Calculated properties

Within r2SCAN+U shifted to the HSE06 gap, MnMgLa2Sr2O8 (Pmm2) is found to have a refractive index n (λ → ∞) of 2.06, a high-frequency dielectric constant of 4.24, a n(589 nm) of 2.11, a static electronic birefringence of 0.067, a Δn at 589 nm of 0.078 and an Abbe number (ν_d) of 27.

Within r2SCAN+U, V2Y2O7 (P-1) is found to have an elastic tensor component C11 of 163 GPa, an elastic tensor component C12 of 95.3 GPa, an elastic tensor component C13 of 89.0 GPa, an elastic tensor component C22 of 196 GPa, an elastic tensor component C23 of 78.0 GPa and an elastic tensor component C33 of 163 GPa.

Within r²SCAN, trigonal chromic sulfide is found to have a principal component of the electric field gradient at the sulfur site of 3.71 ×10²¹ V/m², a η of the EFG at S of 0.33, a magnitude of the S quadrupole coupling constant of 6.23 MHz and a highest ν_NQR(S) of 3.17 MHz.

AuAg2Sr2 (C2/m) was studied in r²SCAN, where its DOS at the Fermi level (SOC included) equals 0.44 per eV per atom.